## YbPdCu4 in F-43m
HSE06 results
formation energy: -0.25 eV/atom